Compound	Symmetry	System	Functional	Remark	Defect formation enthalpy ΔHf [eV]
As3SeTe4Y8	R-3m, rhombohedral	neutral V_Y (next to 3 As and 3 Te), 32-atom supercell, elemental reference states	r²SCAN	doubtful	2.23
CoMnPtZn	F-43m, cubic	neutral V_Zn, 32-atom supercell, elemental reference states	r²SCAN	-	2.62
AgAu2In2	Pmmn, orthorhombic	neutral V_In (10-fold site), 30-atom supercell, elemental reference states	vdW-DF-cx	doubtful: it includes the strain energy of another functional's geometry	1.57
HfSeTa	P4/nmm, tetragonal	neutral V_Hf, 24-atom supercell, elemental reference states	r²SCAN	doubtful: it includes the strain energy of another functional's geometry	2.54
Al4As2Ga3Sb5	P1, triclinic	neutral Sb_As (site 2 of 2), 28-atom supercell, elemental reference states	PBEsol+D3(BJ)	doubtful: it includes the strain energy of another functional's geometry	0.29
BeHg3S4	Cm, monoclinic	neutral V_Hg (site 2 of 3), 32-atom supercell, elemental reference states	HSE	doubtful: it includes the strain energy of another functional's geometry	3.21
Pb2Se3Sn2Te	Pmmm, orthorhombic	neutral Te_Sn, 32-atom supercell, elemental reference states	DFT-LDA	doubtful	1.13
AsCo4Ge3La2	P4mm, tetragonal	neutral As_i, 30-atom supercell, elemental reference states	DFT-LDA	doubtful: it includes the strain energy of another functional's geometry	1.91
AlAuS2	P2/c, monoclinic	neutral V_S, 32-atom supercell, elemental reference states	GGA-PBEsol	-	1.71
Mg3Cd3STe5	P3m1	neutral Cd vacancy (next to 4 Te), 48-atom cell, from the pure elements	PBEsol+D3(BJ)	doubtful: it includes the strain energy of another functional's geometry	2.48
CdMg4Se6Zn	P2/m, monoclinic	neutral Cu_i, 48-atom supercell, elemental reference states	r²SCAN	doubtful	1.04
GaMo6Pt	Pm-3, cubic	neutral V_Pt, 32-atom supercell, elemental reference states	revTPSS	doubtful: it includes the strain energy of another functional's geometry	4.63
Al2CoCu3Hf2	P3m1, trigonal	neutral Al_i, 32-atom supercell, elemental reference states	r²SCAN	-	0.33
Cu5Rh3	R-3m, rhombohedral	neutral Rh_Cu (site 2 of 3), 32-atom supercell, Cu-rich conditions	HSE	doubtful: it includes the strain energy of another functional's geometry	-0.16
As2BGa	P3m1, trigonal	neutral V_As (next to 3 B and 1 Ga), 36-atom supercell, elemental reference states	rMS-RPBEl	doubtful	1.12
MnS4Sn	-	neutral V_Sn in a sheet, 36-atom supercell, elemental reference states	PET-OMat-S (machine-learned potential)	-	2.60
CoIrW2	P4/mmm, tetragonal	neutral Ir_Co, 32-atom supercell, elemental reference states	r²SCAN+rVV10	-	-0.82
B2 ScZn	Pm-3m	neutral Zn-on-Sc antisite, 32-atom cell, Sc-rich	DFT-LDA	doubtful: it includes the strain energy of another functional's geometry	1.78
CGaNbTi	P-6m2, hexagonal	neutral C_i, 32-atom supercell, elemental reference states	SevenNet-l3i5 (machine-learned potential)	-	1.04
Ag5In2Sn	Pmmm	neutral Ag-on-Sn antisite, 32-atom cell, from the pure elements	SOGGA11	doubtful: it includes the strain energy of another functional's geometry	-0.33
CuSe2Y	P2_1/c, monoclinic	neutral Li_i, 32-atom supercell, elemental reference states	vdW-DF2	doubtful: it includes the strain energy of another functional's geometry	0.60
Ca2Rh3Zn	R-3m, rhombohedral	neutral Rh_Zn, 24-atom supercell, elemental reference states	PET-OMAD-S (machine-learned potential)	-	0.16
AgCaLaSe3	Cmcm, orthorhombic	neutral V_La, 36-atom supercell, elemental reference states	r²SCAN+D3(BJ)-ATM	doubtful: it includes the strain energy of another functional's geometry	8.38
AgAu2InSb	P3m1, trigonal	neutral Sb_In, 30-atom supercell, elemental reference states	optB88-vdW	doubtful: it includes the strain energy of another functional's geometry	0.66
BiInNa2Se4	P2/m, monoclinic	neutral V_Na (site 2 of 2), 32-atom supercell, elemental reference states	SevenNet-0 (machine-learned potential)	-	2.04
MgZn2S3	I-4m2	neutral S vacancy (next to 4 Zn), 30-atom cell, from the pure elements	PET-MAD-S 1.6 (machine-learned potential)	-	4.15
KAsS3	P21	neutral K vacancy, 30-atom cell, from the pure elements	BLYP+D3(BJ)	doubtful: it includes the strain energy of another functional's geometry	4.60
RuTa6W5	Immm, orthorhombic	neutral V_W (site 1 of 3), 24-atom supercell, elemental reference states	SOGGA	doubtful: it includes the strain energy of another functional's geometry	3.33
La2ZnVO6	R-3	neutral V-on-La antisite, 30-atom cell, from the pure elements	r²SCAN	-	4.78
CMo4N4Ta	P3m1, trigonal	neutral Ta_Mo (site 1 of 4), 40-atom supercell, elemental reference states	WC	doubtful: it includes the strain energy of another functional's geometry	-1.90
Al4Cu2IrNi	Cmm2, orthorhombic	neutral V_Ni, 32-atom supercell, elemental reference states	MS-PBEl	doubtful: it includes the strain energy of another functional's geometry	1.95
Pb4S3Se	P-1, triclinic	neutral V_Se, 32-atom supercell, elemental reference states	r²SCAN+rVV10	doubtful	2.47